Ruddlesden-Popper Ba2SnO4 (I4/mmm), +2% uniaxial strain along [110]; HSE06; calculated band gap 4.35 eV
NiCuIn2Bi4 (P3m1); PBEsol; calculated band gap 0.00 eV
rhombohedral Ga$_{2}$In$_{2}$NSb$_{3}$ (R-3m); HSE12s; calculated band gap 0.00 eV
trigonal TiCaSeO$_{6}$ (P312); DD-PBE0; calculated band gap 4.22 eV
hexagonal Zn$_{3}$Ge (P6$_{3}$/mmc), on the lattice of Cu3Ge; MVS; calculated band gap 0.00 eV
monoclinic Re$_{5}$Sc (C2/m); HSE06; calculated band gap 0.00 eV
monoclinic In$_{3}$AsS$_{3}$ (Cm); HSE06; calculated band gap 1.23 eV
orthorhombic KAsHf$_{2}$O$_{6}$ (Amm2); PBE0@PBE; calculated band gap 5.78 eV
rhombohedral thallium bismuth sulfide (TlBiS$_{2}$) (R3m); HSE06; calculated band gap 1.24 eV; vs expt.: TlBiS2 (R-3m): band gap 0.4 eV
rhombohedral Ca$_{3}$SeO$_{6}$ (R-3); TASK; calculated band gap 4.29 eV
tetragonal Cs$_{2}$GeCl$_{3}$Br (I4mm), on the lattice of Cs2SnCl3Br; LDA; calculated band gap 1.81 eV
orthorhombic Lu$_{3}$CAs (Cmcm); r²SCAN; calculated band gap 0.00 eV
monoclinic gallium antimonide (GaSb) (P2/m); r²SCAN; calculated band gap 0.00 eV; vs expt.: GaSb (cubic, F-43m): band gap 0.72 eV (300 K)
monoclinic Sn$_{3}$AgAu$_{3}$ (Cm), on the lattice of Ni3AgSn3; r²SCAN; calculated band gap 0.00 eV
HfSiGe2 (Amm2); M06-SX; calculated band gap 0.00 eV
rhombohedral BiBa$_{2}$Br (R-3m), on the lattice of Ba2BiI; GW (G0W0@r²SCAN); calculated band gap 1.93 eV